DFT results

Within PBEsol+DMFT, W3VCN in Imm2 (+3% biaxial strain in the (010) plane, other dimensions held) is found to have a calculated band gap of 0.00 eV.

ZnSiN2 (zinc silicon nitride) in I-42d was studied in PET-OMAD-S (machine-learned potential), where its lowest optical phonon frequency at Γ (imaginary shown as negative) equals 167.6 cm⁻¹, its average lattice thermal conductivity at 300 K equals 45.20 W/(m·K), its κL perpendicular to c at 300 K equals 45.72 W/(m·K), its κL,c(300 K) equals 44.17 W/(m·K) and its isotopically pure lattice thermal conductivity κ_pure at 300 K, averaged over x, y and z equals 47.51 W/(m·K).

Within GGA-PBEsol, Rh3Al5 in P4mm is found to have an elastic tensor component C33 of 183.0 GPa, an elastic tensor component C44 of 55.38 GPa, a Poisson's ratio νH in the Hill approximation of 0.281, a longitudinal sound velocity vl (polycrystalline) of 5.858 km s⁻¹, a transverse sound velocity vt of the polycrystalline aggregate of 3.233 km s⁻¹ and a Debye temperature from elastic wave velocities of 438.6 K.

Within HSE06+D3, H3SBr in R3m (-1.5% uniaxial strain along [1-100]) is found to have a mean ε_trans of 0.941 %.

Hf3ZrGe4Sb4 in I4mm (at 3 GPa) was studied in GGA-PBEsol, where its volume per atom equals 19.8 A^3/atom.

Rb2PdH6 in Fm-3m (+0.8% uniaxial strain along [110]) was studied in DFT-LDA, where its total energy per atom referenced to zero strain equals 0.028 meV/atom and its uniaxial stress σ (positive in tension) equals 0.166 GPa.

Within GGA-PBEsol, Ta4FeCo in I422 (+1.5% shear strain between [110] and [001]) is found to have a DOS within ~0.2 eV of EF of 1.004 states/eV per atom, a total energy per atom referenced to zero strain of 0.701 meV/atom and a shearing stress (τ) of 0.997 GPa.

RhCuAl6 in Cmmm was studied in PET-OMAD-S (machine-learned potential), where its enthalpy of formation equals -0.31 eV per atom.

2H-copper aluminum oxide in P63/mmc (at 12 GPa) was studied in r²SCAN, where its relative volume change equals -5.681 %.

YScAlN3 in P3m1 was studied in mBJ, where its CBM effective mass equals 0.39 mₑ.

SrMg2PtPb in I4mm was studied in MACE-MPA-0 (machine-learned potential) (remark: doubtful: it relaxed to a cell whose proportions differ from the given one's by over 8%), where its lowest optical phonon frequency at Γ (imaginary shown as negative) equals 58.44 cm⁻¹.

NiAgSn8 in C222 was studied in GGA-PBEsol, where its volume per atom equals 23.6 A^3/atom.

Within r2SCAN+D4, In2GaAlSb4 in Amm2 (remark: doubtful: the gap is so narrow that the bands may be inverted) is found to have a CBM effective mass of 0.03 mₑ.

TiAuZnAl in Pmmm was studied in RPA@r2SCAN, where its enthalpy of formation equals -0.37 eV per atom.

Zr2WNi in P4/mmm was studied in r²SCAN (remark: without LO-TO splitting), where its highest Γ-point phonon frequency equals 230 cm⁻¹.

Within r²SCAN, TaIrCu in Cmcm is found to have an enthalpy of formation of -0.45 eV per atom.